freestanding (100)-oriented brookite (Pbca) TiO₂ film 6 cation layers thick, indexed on a 9.2 × 5.4 × 5.1 Å cell, with 1 HCl taken up on each face per 28 Å² cell
functional: r2SCAN+rVV10
remark: not checked against measurements; these methods wrongly put other TiO2 phases below rutile
total energy referenced to the bulk P42/mnm rutile phase and isolated HCl molecules (T = 0 K): 146.6 meV per cation
bulk transformation energy from rutile (P42/mnm) to the polymorph from which the slab was cut: -15.8 meV per cation